mBEEF predicts that Al4Mo (I4/m) has a near-Fermi-level density of states (DOS, window half-width ≈ 0.2 eV) of 0.496 states/eV per atom.

AM05 predicts that SnCu3 (P63/mmc) (remark: doubtful) has a near-Fermi-level density of states (DOS, window half-width ≈ 0.2 eV) of 0.288 states/eV per atom.

LAK predicts that Zr4AgCu (P4/mmm) has a near-Fermi-level density of states (DOS, window half-width ≈ 0.2 eV) of 0.547 states/eV per atom.

MS-PBEl predicts that NbSnS3Se (P3m1) has a near-Fermi-level density of states (DOS, window half-width ≈ 0.2 eV) of 0.399 states/eV per atom.